ordered In0.5Ga0.5As, In recoil, CuAu-ordered zinc blende structure, bonded to 4 As, 144-atom cell at 0 K, kicked along [-0.52 -0.3 1], 24° from pointing at a bonded neighbour, on a line that passes 1.1 Å from the As atom 2.4 Å ahead by r2SCAN molecular dynamics (remark: not checked against measurements; from the kinematics of one head-on collision with a free atom) -> threshold Xe ion energy for any lasting displacement damage 16.5 eV, knock-on threshold E_th (incident electron energy, any stable defect) 556 keV
Sb2Te3, Te recoil, tetradymite structure, bonded to 6 Sb, 140-atom cell at 0 K, at r2SCAN+rVV10's lattice, kicked along [0.09 0.91 -1 -0.23], 41° from pointing at a bonded neighbour, on a line that passes 0.9 Å from the Te atom 4.3 Å ahead by r2SCAN molecular dynamics (remark: not checked against measurements; from the kinematics of one head-on collision with a free atom) -> threshold Xe ion energy for any lasting displacement damage 16.4 eV, knock-on threshold E_th (incident electron energy, any stable defect) 601 keV
WS2, W recoil, 2H polytype, bonded to 6 S, 150-atom cell at 0 K, at r2SCAN+rVV10's lattice, kicked along [-1 0.73 0.27 -0.02], 55° from pointing at a bonded neighbour, on a line that passes 0.8 Å from the W atom 3.1 Å ahead by r2SCAN molecular dynamics (remark: not checked against measurements; from the kinematics of one head-on collision with a free atom) -> threshold Xe ion energy for any lasting displacement damage 50.5 eV, knock-on threshold E_th (incident electron energy, any stable defect) 1600 keV
InP in F-43m, P recoil, bonded to 4 In, 144-atom cell at 0 K, kicked about 3° off [-1-1-1], 3° from pointing at a bonded neighbour, on a line that passes 0.1 Å from the In atom 2.5 Å ahead by r2SCAN molecular dynamics (remark: not checked against measurements; may be off, as a trajectory didn't conserve energy well; from the kinematics of one head-on collision with a free atom) -> threshold Xe ion energy for any lasting displacement damage 26.5 eV, knock-on threshold E_th (incident electron energy, any stable defect) 194 keV
GaP in F-43m, Ga recoil, bonded to 4 P, 144-atom cell at 0 K, kicked about 3° off [-1-1-1], 68° from pointing at a bonded neighbour, on a line that passes 2.1 Å from the P atom 4.0 Å ahead by r2SCAN molecular dynamics (remark: not checked against measurements; from the kinematics of one head-on collision with a free atom) -> threshold Xe ion energy for any lasting displacement damage 10.5 eV, knock-on threshold E_th (incident electron energy, any stable defect) 244 keV
MoS2, recoiling Mo atom, 2H polytype, bonded to 6 S, 150-atom cell at 0 K, at r2SCAN+rVV10's lattice, kicked along [-1 0.73 0.27 -0.02], 55° from pointing at a bonded neighbour, on a line that passes 0.8 Å from the Mo atom 3.1 Å ahead by r2SCAN molecular dynamics (remark: not checked against measurements; from the kinematics of one head-on collision with a free atom) -> threshold Xe ion energy for any lasting displacement damage 42.0 eV, knock-on threshold E_th (incident electron energy, any stable defect) 936 keV